DFT results

r2SCAN run on LaZrSn in I4/mmm finished: average La Bader charge = 1.26 e, average Zr Bader charge = 0.68 e, average Sn Bader charge = -1.94 e
r2SCAN run on monoclinic CaLaIrGe2 in C2/m finished: average Ca Bader charge = 1.38 e, average La Bader charge = 1.42 e, average Ir Bader charge = -1.45 e, average Ge Bader charge = -0.67 e
r2SCAN run on orthorhombic Sr2Ca5Sn3N2 in Cmmm finished: average Sr Bader charge = 1.32 e, average Ca Bader charge = 1.35 e, average Sn Bader charge = -1.77 e, average N Bader charge = -2.04 e
r2SCAN run on rhombohedral Sc3Ni8Pd in R3m finished: average Sc Bader charge = 1.56 e, average Ni Bader charge = -0.51 e, average Pd Bader charge = -0.62 e
r2SCAN+rVV10 run on monoclinic C10H12N6O2 in P21/c finished: average C Bader charge = 0.49 e, average H Bader charge = 0.30 e, average O Bader charge = -1.24 e, average N Bader charge = -0.99 e
r2SCAN run on orthorhombic La6PdZn5 in Cmmm finished: average La Bader charge = 1.18 e, average Pd Bader charge = -1.62 e, average Zn Bader charge = -1.09 e
r2SCAN run on tetragonal Sc4Mg in I4/mmm finished: average Mg Bader charge = -0.73 e
r2SCAN run on cubic Hf3PTe3 in I4132 finished: average Hf Bader charge = 1.69 e, average P Bader charge = -2.06 e, average Te Bader charge = -1.00 e
r2SCAN run on La2IrZn3Ge4 in P-4m2 finished: average La Bader charge = 1.52 e, average Ir Bader charge = -1.19 e, average Zn Bader charge = 0.04 e, average Ge Bader charge = -0.49 e
r2SCAN run on tetragonal Ta3W2Ir in P4/mmm finished: average Ta Bader charge = 0.98 e, average W Bader charge = -0.68 e, average Ir Bader charge = -1.56 e
r2SCAN run on tetragonal SrCu9Ga4 in I4/mcm finished: average Sr Bader charge = 1.41 e, average Cu Bader charge = -0.19 e, average Ga Bader charge = 0.07 e
r2SCAN run on trigonal Ti3Ni4Zn2 in P-3m1 finished: average Ti Bader charge = 1.27 e, average Ni Bader charge = -0.84 e, average Zn Bader charge = -0.22 e
r2SCAN run on orthorhombic La7Ru2Ag2 in Cmmm finished: average La Bader charge = 0.97 e, average Ru Bader charge = -2.01 e, average Ag Bader charge = -1.37 e
r2SCAN+rVV10 run on In3Ga2Bi2 in C2/m finished: average In Bader charge = 0.29 e, average Ga Bader charge = -0.05 e, average Bi Bader charge = -0.38 e
r2SCAN run on monoclinic CaEu2TaO6 in P21/c finished: average Ca Bader charge = 1.56 e, average Eu Bader charge = 1.87 e, average Ta Bader charge = 2.99 e, average O Bader charge = -1.38 e
r2SCAN run on rhombohedral ScTiAs2 in R-3m finished: average Sc Bader charge = 1.63 e, average Ti Bader charge = 1.51 e, average As Bader charge = -1.57 e